Calculated properties

r²SCAN predicts that K2Zr(OH)6 (R-3) has a mean atomic volume of 10.7 Å³/atom.

r²SCAN gives cubic LaAg2Sn (Fm-3m, #225) a mean atomic volume of 23.4 Å³/atom.

r2SCAN+rVV10 predicts that Rb2Pm2HfTe6 (C2/m) has a mean atomic volume of 39.1 Å³/atom.

r²SCAN predicts that cubic Li6GeBr8 (Fm-3m, #225) has a mean atomic volume of 22.6 Å³/atom.